First-principles data

compound	case	functional	remark	dissociation energy into adsorbed 4-atom and 2-atom clusters [eV]	dissociation energy into adsorbed 3-atom and 3-atom clusters [eV]
Al_6 cluster supported on bare rutile TiO2(110)	lowest form found, unreacted with the surface	DFT-PBEsol	the same calculation in r2SCAN+rVV10 missed its lab check; a much lower form counts as reacted only by a slightly stretched bond; includes a change of depth between the clusters; rests on an intact structure that is metastable against reacting with the surface; the program warned about an electronic state; depends on the slab's thickness	-5.48	-5.41